- CoNiCu [#107]: SevenNet-0 (machine-learned potential) volume 11.3 Å³/atom
- Cd2Hg5Te7 [R3m]: MACE-MPA-0 (machine-learned potential) lowest optical phonon at the zone centre (negative if imaginary) 13.71 cm⁻¹
- PdAu2Cu9 [#164]: DFT-PBEsol (remark: without LO-TO splitting) top optical phonon 238 cm-1
- La4CuIn3 [#25]: DFT (LDA) density of states within about 0.2 eV of the Fermi level 1.077 states/eV per atom